r2SCAN+rVV10 gives HNMe2 adsorbed on Ge(110), with one H on each top Ge atom (molecularly adsorbed at 0.74 per nm²) a deformation energy of the surface of 0.02 eV, a deformation energy of the adsorbate of 0.00 eV, an interaction energy of the deformed adsorbate and surface of -0.34 eV and a nonlocal dispersion term of the adsorption energy of -0.18 eV. r2SCAN+rVV10 predicts that SiH2(NHtBu)2 adsorbed on hydroxylated wurtzite ZnO(0001), with 5.6 bridging OH per nm² (coverage 0.69 per nm², intact) (remark: the slab has an unscreened polarization field; a bond of the surface opens) has a deformation energy of the surface of 1.99 eV, a deformation energy of the adsorbate of 2.67 eV, an interaction energy of the deformed adsorbate and surface of -6.84 eV and a nonlocal dispersion term of the adsorption energy of -0.82 eV.